Calculated properties

formula & space group & system & theory & atomic volume [Å³ per atom] \\
\hline
GeC & P42/mnm & - & SevenNet-l3i5 (machine-learned potential) & 12.7 \\
tetragonal In$_{5}$GaS$_{8}$ & I-4 & at 6 GPa & HISS & 19.5 \\